intermetallic Cu₃AuIn₈ [P422] by PET-MAD-S 1.6 (machine-learned potential) → transverse speed of sound in a polycrystal 1.359 km/s, elastic Debye temperature 168.0 K
intermetallic MnCo₅Ga₂(100) slab [I4/mmm], 4.0 Å slab by HSE06 (remark: doubtful: it includes the strain energy of another functional's geometry) → surface energy 1.35 J/m2
palladium gold antimonide (Pd₆AuSb₂) [C2/m], (010) surface, 6.2 Å slab by PBEsol → density of states within about 0.2 eV of the Fermi level 0.591 states/eV per atom
potassium sodium gallium iodide (K₂NaGaI₄) [P2/m], neutral Ga_I center (next to 2 Ga, 3 K and 1 Na), 32 atoms per supercell by HSE06 → theoretical widest gap near the Fermi level 1.558 eV, theoretical gap between filled and empty levels 0.766 eV, net spin moment of the cell 2 μB, largest spin moment on one atom 0.476 μB
InAlAsSb [Pmmn], neutral In-on-As antisite, 32-atom cell by MS-PBEl → density of states within about 0.4 eV of the Fermi level 0.371 states/eV per atom
Ta2WVS8 [Pmm2], neutral F interstitial, 24-atom cell, from the pure elements by r2SCAN+D3(BJ) (remark: doubtful: it includes the strain energy of another functional's geometry) → defect formation energy -1.39 eV
LiBaOH [P4/nmm], Mg_Li center, 1 in every 8 substituted by r2SCAN → lattice constant a 3.908 Å, lattice constant c 7.836 Å, mean distance from the doped site to its 5 nearest neighbours 1.965 Å, change in volume per atom 2.484 %
intermetallic Ca₂RhIr₃Sn₄ [C222] by BEEF-vdW → density of states within about 0.4 eV of the Fermi level 0.506 states/eV per atom
Ru4Co5 [I4/mmm] by LDA → density of states within about 0.4 eV of the Fermi level 1.414 states/eV per atom, largest spin moment on one atom 0.000 μB
ScSi [Pnma], (001) surface, 5.3 Å film by r2SCAN → work function 3.74 eV
Rb2KMnF6 [I4/m] by TM (remark: doubtful: the run may have ended in a false, metastable or unconverged electronic or spin state) → largest spin moment on one atom 1.851 μB
HfTi3C2N2 [R3m], (11-20) surface, 4.6 Å film by HSE06 → theoretical band gap 0.00 eV
Y3GeC [Cmcm], (100) surface, 5.5 Å film by mBEEF → density of states within about 0.4 eV of the Fermi level 0.615 states/eV per atom
intermetallic MgNiZn₁₁ [P-1], neutral Oᵢ center, 26-atom cell, μ_i = μ_i(pure element) by r2SCAN → defect formation energy -2.09 eV
scandium copper silicide (Sc₂CuSi₃) [Fmmm], Zn_Cu center, 1 in every 6 substituted by PET-OMAD-S (machine-learned potential) → substitution energy 0.70 eV
CsLiCdO2 [P-1], (010) surface, 11.2 Å film by r2SCAN → electron affinity 2.01 eV
CdHg6Te7 [Cm], I substituting for Te (site 2 of 7), 1 in 21 by r2SCAN → theoretical gap between filled and empty levels 0.000 eV
SrNi2Zn3 [P6/mmm] by PBEsol → theoretical band gap 0.00 eV
intermetallic LaPtBi(11-20) slab [P6₃mc], 9.4 Å slab by r2SCAN → theoretical smallest direct gap 0.438 eV
B1 NpS(001) slab, 10.8 Å slab by r2SCAN → work function 2.52 eV
InAl5As5Sb [Cm], neutral As vacancy (site 2 of 5), 36-atom cell by r2SCAN (remark: doubtful) → net spin moment of the cell 0.500 μB, largest spin moment on one atom 0.062 μB
PdAsS(001) slab [P2₁3], 5.9 Å slab by r2SCAN+SOC → theoretical band gap 0.00 eV
strontium lanthanum gold germanide (SrLaAuGe) [F-43m], (110) surface, 10.6 Å slab by r2SCAN → ionization energy 2.86 eV
intermetallic Ti₄FePd₃(110) slab [P4/mmm], 6.0 Å slab by LDA → theoretical band gap 0.00 eV
VWMoRu [F-43m], (110) surface, 10.8 Å film by r2SCAN+SOC → density of states within about 0.2 eV of the Fermi level 0.820 states/eV per atom
Ni₆BSi₂ [P31m], neutral Ni_Si center, 27 atoms per supercell by r2SCAN → density of states within about 0.4 eV of the Fermi level 0.628 states/eV per atom
ZrCo4Au [F-43m], neutral Zr vacancy, 24-atom cell, from the pure elements by r2SCAN+rVV10 → defect formation energy 3.88 eV
intermetallic Ti₂NbCo₃(001) slab [Imma], 11.7 Å slab by r2SCAN → work function 4.26 eV
SiSn(001) slab [I2₁3], H-terminated 7.1 Å slab by PBEsol → ionization energy 4.01 eV
intermetallic Mg₃ZnGa₄(100) slab [Immm], 4.5 Å slab by MACE-MPA-0 (machine-learned potential) → surface energy 0.59 J/m2
lead cadmium telluride (Pb₃CdTe₄) [R-3m], (11-20) surface, 11.2 Å slab by r2SCAN → surface energy 0.32 J/m2
KCuFCl2 [I4/mcm], (100) surface, 10.5 Å film by SevenNet-l3i5 (machine-learned potential) → surface energy 0.12 J/m2